Computed values

Formula	System	Method	Contribution of platinum 5d atomic orbitals to the molecular orbital that loses an electron on vertical ionization [%]	Contribution of oxygen 2p atomic orbitals to the molecular orbital that loses an electron on vertical ionization [%]	Contribution of platinum 6s atomic orbitals to the molecular orbital that loses an electron on vertical ionization [%]	Root-mean-square orbital radius r_rms of the electron removed by vertical ionization [Å]
gaseous Pt(OH)(hfac)	name: (hexafluoroacetylacetonato)(hydroxo)platinum	ωB97M-V//ωB97X-D3(BJ)	48	41	6	1.5